DFT results

compound; symmetry; case; functional; specific surface energy [J m⁻²]
AgBi4ReO10; No. 2; (011) slab; r2SCAN; 0.3